DFT results

Compound  Symmetry  System  Functional  Remark  Result
m-HfO2  -  phosphorus replacing oxygen, charge +2, spin 1/2, on the O site with 3 Hf at a mean 2.08 Å, about C1 symmetry, nucleus: O with 3 Hf at 2.07 to 2.17 Å and 1 P at 2.36 Å, 2.36 Å from the atom with the most spin  HSE06  this charge is never the stable one  isotropic ¹⁷O hyperfine coupling a -20.5 MHz; axial ¹⁷O hyperfine coupling b (A∥ = a + 2b) -8.85 MHz; quadrupole coupling eQVzz/h of ¹⁷O 1.72 MHz; field-gradient asymmetry η 0.58; net spin on the atom (in its Voronoi cell) 0.055 electrons; net s spin on the atom (in its PAW sphere) 0.003 electrons
low quartz (SiO2)  -  chromium replacing silicon, charge 0, spin 1, about C2 symmetry, nucleus: O with 2 Si at 1.61 Å, 3.53 Å from the atom with the most spin, mean of 2 alike  HSE06  -  isotropic ¹⁷O hyperfine coupling a -0.68 MHz; axial ¹⁷O hyperfine coupling b (A∥ = a + 2b) -0.27 MHz; quadrupole coupling eQVzz/h of ¹⁷O -5.41 MHz; field-gradient asymmetry η 0.22; net spin on the atom (in its Voronoi cell) 0.001 electrons; net p spin on the atom (in its PAW sphere) 0.001 electrons
α-Al2O3  R-3c  C on Al's site next to a vacancy of Al, charge +3, spin 5/2, about C1 symmetry, nucleus: O with 4 Al at 1.86 to 2.08 Å, 2.43 Å from the atom with the most spin  HSE06  -  isotropic ¹⁷O hyperfine coupling a -4.99 MHz; axial ¹⁷O hyperfine coupling b (A∥ = a + 2b) -5.80 MHz; quadrupole coupling eQVzz/h of ¹⁷O -1.33 MHz; field-gradient asymmetry η 0.66; net spin on the atom (in its Voronoi cell) 0.169 electrons; net s spin on the atom (in its PAW sphere) 0.004 electrons
ZnGaInO4  P2/m  iron replacing gallium, Ga and Zn ordered in rows, charge +1, spin 2, about Cs symmetry, nucleus: O with 1 Fe at 1.89 Å, 1 Ga at 1.92 Å and 1 Zn at 2.02 Å, 1.89 Å from the atom with the most spin, mean of 2 alike  DD-PBE0 on HSE06 geometries  -  isotropic ¹⁷O hyperfine coupling a -13.3 MHz; axial ¹⁷O hyperfine coupling b (A∥ = a + 2b) -1.69 MHz; quadrupole coupling eQVzz/h of ¹⁷O 5.09 MHz; net spin on the atom (in its Voronoi cell) 0.130 electrons